formula & symmetry & case & method & remark & result \\
\hline
Al12 Cr1 & Im$\bar{3}$ & - & LDA & - & DOS near E$_F$ (about ±0.4 eV) 0.393 states/eV per atom \\
B3 N4 Sc1 & P$\bar{4}$3m & - & SG4 & - & polycrystalline Poisson's ratio ν (Hill average) 0.387; aggregate compressional wave velocity V$_P$ 10.06 km s⁻¹; transverse wave speed c$_T$ in a polycrystalline solid 4.321 km s⁻¹; θ$_D$ from elastic constants 736.5 K \\
Ni1 Rh1 Ru4 & P3m1 & - & r2SCAN & - & formation energy per atom 0.07 eV/atom \\
ordered Si$_{0.5}$Ge$_{0.125}$Sn$_{0.375}$ & P3m1 & +1.6% biaxial strain parallel to (0001), zero out-of-plane strain & N12 & - & computed band gap 0.00 eV \\
Ag2Au6GaSb & C2 & - & AM05 & - & DOS near E$_F$ (about ±0.2 eV) 0.279 states/eV per atom \\
Ca4 Se3 & R$\bar{3}$m & - & optB86b-vdW & - & computed band gap 0.00 eV \\
AgCa2GaS4 & Pmn21 & - & PBEsol & - & computed lowest direct bandgap 2.079 eV \\
Ga2Al5P7 & R3m & -2% uniaxial strain along [11-20] & SevenNet-l3i5+D3(BJ) (machine-learned potential) & - & cell volume per atom 20.0 Å³/atom \\
AgRu & P4/mmm & - & MS2 & doubtful & formation energy per atom 0.67 eV/atom \\
La1 Mn2 N1 Si1 & Cmcm & - & PET-OMat-S (machine-learned potential) & - & softest optical mode frequency at q = 0 (negative if unstable) 117.4 1/cm \\
CaNiSn & P4/nmm & +2% uniaxial strain along [001] & r2SCAN & - & average transverse strain -0.426 % \\
Co1 Hf5 Ir4 & P4/mmm & - & HSE06 & not the ground state & formation energy per atom -0.93 eV/atom \\